Simulation summary

According to HISS, nitrogen vacancy near the interface of silicon (001) with Si<sub>3</sub>N<sub>4</sub> (0.3 Å into the amorphous Si3N4 from interface 1, at a site bonded to 3 Si, Fermi level at the VBM of Si, against N2 molecules) (remark: one site in one model; the defect moves or rebonds away from this site; not checked against measurements) has an E<sub>f</sub> (q = -1) of 4.15 eV.